First-principles data

Q: What does PBE give for a (112̄0) slab of Nb₃W₂Mo (space group P3m1) (9.1 Å slab)?
A: The average DOS within approximately ±0.2 eV of the Fermi level is 0.886 states/eV per atom.

Task: estimate the PBEsol result for a (1 1 0) slab of bcc tantalum (18.8 Å slab).
Answer: average DOS within approximately ±0.2 eV of the Fermi level 1.358 states/eV per atom

Task: estimate the PBE result for a (0 0 1) slab of marcasite chromium diantimonide (7.8 Å slab) (remark: not the ground state).
Answer: average DOS within approximately ±0.2 eV of the Fermi level 0.538 states/eV per atom, spin polarisation near the Fermi level 44.74 % and maximum local spin moment 4.103 μB

Q: What does r2SCAN give for a (112̄0) slab of TiNbC₂ (space group R3̄m) (7.7 Å slab)?
A: The average DOS within approximately ±0.2 eV of the Fermi level is 0.328 states/eV per atom.

Q: What does PBE give for the (11-20) surface of NbGeCSi (space group P3m1) (3.7 Å film) (remark: doubtful)?
A: The average DOS within approximately ±0.2 eV of the Fermi level is 0.655 states/eV per atom.

Task: estimate the optB86b-vdW result for TiMoC (space group P3m1).
Answer: average DOS within approximately ±0.2 eV of the Fermi level 0.635 states/eV per atom and mean Fermi velocity ⟨vF⟩ 2.080 10⁵ m/s

Q: What does PBE give for a (010)-oriented slab of PdSn (approximately 8 Å thick, with Ag on the outermost Pd sites)?
A: The average DOS within approximately ±0.2 eV of the Fermi level is 0.426 states/eV per atom.

Task: estimate the r2SCAN result for AuAl (space group P21/m).
Answer: average DOS within approximately ±0.2 eV of the Fermi level 0.221 states/eV per atom

Q: What does vdW-DF-C09 give for Co6Pd (space group C2/m)?
A: The average DOS within approximately ±0.2 eV of the Fermi level is 1.137 states/eV per atom, the spin polarisation near the Fermi level is -73.43 % and the maximum local spin moment is 1.708 μB.

Q: What does PBE give for a (0 0 1) slab of Ni₂Ge (dinickel germanide) (space group Pnma) (14.6 Å slab)?
A: The average DOS within approximately ±0.2 eV of the Fermi level is 0.540 states/eV per atom.

Task: estimate the r2SCAN result for a (0 0 1) slab of rocksalt titanium nitride (space group Fm3̄m) (4.2 Å slab).
Answer: average DOS within approximately ±0.2 eV of the Fermi level 0.536 states/eV per atom

Q: What does PW91 give for InBi (indium bismuthide) (space group P4/nmm)?
A: The average DOS within approximately ±0.2 eV of the Fermi level is 0.264 states/eV per atom.

Task: estimate the PW91 result for a (001)-oriented slab of Ni₃In₂Sb₂ (around 10 Å in thickness, indices relative to the ordered structure's axes) (remark: doubtful).
Answer: average DOS within approximately ±0.2 eV of the Fermi level 0.642 states/eV per atom

Q: What does PBE give for a (0 1 0) slab of Pt₄InSb (space group C2/m) (5.9 Å slab)?
A: The average DOS within approximately ±0.2 eV of the Fermi level is 0.625 states/eV per atom.

Task: estimate the PBE+D3(BJ) result for a 2D sheet of PdTa₂S₃Se₃ (space group Cm) (thickness 1 layer).
Answer: average DOS within approximately ±0.2 eV of the Fermi level 0.147 states/eV per atom

Q: What does revPBE give for MgSc₂Ga₂ (space group P4/mbm) (remark: doubtful)?
A: The average DOS within approximately ±0.2 eV of the Fermi level is 0.678 states/eV per atom.